Computed values

With PBEsol, we obtain for Ru transport along the Σ5 (001) twist grain boundary in fcc Rh (remark: the same calculation in r2SCAN missed its lab check; may depend on the cell's width) a migration barrier of the Ru interstitial or interstitialcy (along [310]) of 0.60 eV and a migration barrier of the Ru interstitial or interstitialcy (along [-130]) of 0.60 eV.